Calculated properties

TaC (Fm-3m), in tension along [110], other stresses relaxed
functional: RPBE
remark: the same calculation in r2SCAN missed its lab check; in r2SCAN an instability sets in before the peak
theoretical tensile strength, taken at the first true-stress peak: 57.4 GPa

Mo$_3$Al (Pm-3n), Cr$_3$Si-type phase, stretched in the [111] direction under uniaxial stress conditions
functional: RPBE
remark: the same calculation in r2SCAN missed its lab check
theoretical tensile strength, taken at the first true-stress peak: 30.2 GPa

copper (Fm-3m), ordered alloy with Zn on 1 of 16 Cu sites, Cu$_{15}$Zn (neutral, Im-3m), loaded in tension along [110] with the transverse and shear stresses relaxed
functional: DFT (r2SCAN)
remark: not checked against measurements; earlier instabilities weren't tested
theoretical tensile strength, taken at the first true-stress peak: 5.16 GPa
engineering strain at the peak of the tensile stress–strain curve: 7.5 %
relative change in ideal tensile strength (ITS) compared with the undoped material: -5.0 %

silicon carbide (F-43m), stretched along [210], otherwise unconstrained
functional: HSE06 on r2SCAN geometries
remark: the same calculation in r2SCAN missed its lab check
estimated ideal tensile strength σ$_{ideal}$ at the r2SCAN peak-stress strain: 63.9 GPa

vanadium trialuminide (I4/mmm), D0₂₂-type, tensile strain along [001] with all other stress components relaxed
functional: DFT (r2SCAN)
remark: this method missed its lab check; run without spin, though a magnetic state lies lower at the highest stress; in r2SCAN an instability sets in before the peak
theoretical tensile strength, taken at the first true-stress peak: 32.9 GPa
ideal strength to Young's modulus ratio: 0.121

TiN (Fm-3m), ordered alloy with Zr on 1 of 8 Ti sites, neutral Ti7ZrN8 cell of symmetry Fm-3m, in tension along [100], other stresses relaxed
functional: DFT (PBEsol)
remark: not checked against measurements; earlier instabilities weren't tested; the pure host has one before its peak
theoretical tensile strength, taken at the first true-stress peak: 34.2 GPa
engineering strain at the peak of the tensile stress–strain curve: 13.8 %
relative change in ideal tensile strength (ITS) compared with the undoped material: -3.7 %

zirconium nitride (Fm-3m), tensile axis [111], superimposed isotropic tension held at 2 GPa, remaining stresses relaxed, with the hydrostatically expanded crystal as the stress and strain reference
functional: DFT (PBEsol)
remark: not checked against measurements; in r2SCAN an instability sets in before the peak
theoretical tensile strength, taken at the first true-stress peak: 90.5 GPa
engineering strain at the peak of the tensile stress–strain curve: 42.5 %

the (11-21)[1-100] symmetric tilt grain boundary in hcp Ti, pulled along its normal at 0 K with the lateral lattice held, 36-site bicrystal 5.1 Å across at its narrowest with boundaries 13 Å apart, 450 eV cutoff
functional: DFT (PBEsol)
remark: not checked against measurements; a lower structure of the boundary may exist; the cell's two boundaries interact; usually a few % past an instability
theoretical tensile strength (peak normal stress): 19.0 GPa

chromium disilicide (P6$_2$22), C40-type structure, tensile axis [2-1-10], uniaxial stress state
functional: DFT (r2SCAN)
remark: this method missed its lab check
theoretical tensile strength, taken at the first true-stress peak: 34.7 GPa
ideal strength to Young's modulus ratio: 0.083

indium phosphide (P6$_3$mc), B4 structure, tensile axis ∥ [2-1-10], uniaxial stress state
functional: RPBE
remark: the same calculation in r2SCAN missed its lab check
theoretical tensile strength, taken at the first true-stress peak: 9.80 GPa

pentatungsten trisilicide (I4/mcm), W$_5$Si$_3$-type phase, stretched in the [110] direction under uniaxial stress conditions
functional: DFT (PBEsol)
remark: the same calculation in r2SCAN missed its lab check; in r2SCAN an instability sets in before the peak
theoretical tensile strength, taken at the first true-stress peak: 27.7 GPa

Cd occupying Al lattice sites at the Σ7 (321)[-111] symmetric tilt grain boundary in fcc Al, Cd boundary coverage Γ = 1/(0.30 nm²), extension normal to the boundary at 0 K with the in-plane lattice clamped, bicrystal with 52 sites, least width 4.9 Å and 14 Å between adjacent boundaries
functional: DFT (PBEsol)
remark: not checked against measurements; usually a few % past an instability
theoretical tensile strength (peak normal stress): 8.0 GPa

palladium monosilicide (Pnma), MnP prototype, b < a < c setting, [010] tensile loading, other stresses relaxed to zero
functional: DFT (r2SCAN)
remark: this method missed its lab check; in r2SCAN an instability sets in before the peak
theoretical tensile strength, taken at the first true-stress peak: 15.2 GPa
ideal strength to Young's modulus ratio: 0.182

Mo (Im-3m), ordered alloy with Ta on 1 of 16 Mo sites, neutral Mo15Ta cell of symmetry Pm-3m, in tension along [100], other stresses relaxed
functional: DFT (r2SCAN)
remark: not checked against measurements; earlier instabilities weren't tested
theoretical tensile strength, taken at the first true-stress peak: 31.2 GPa
engineering strain at the peak of the tensile stress–strain curve: 13.4 %

perfect crystal of fluorite CoSi2, strained along the (111) normal at 0 K, transverse cell clamped, shear-free, in the smallest cell so no slip can occur
functional: DFT (PBEsol)
remark: not checked against measurements
theoretical tensile strength (peak normal stress): 33.9 GPa

rhodium silicide (P2$_1$3), B20 structure, tensile strain along [111] with all other stress components zero
functional: DFT (r2SCAN)
remark: this method missed its lab check
theoretical tensile strength, taken at the first true-stress peak: 19.6 GPa
ideal strength to Young's modulus ratio: 0.072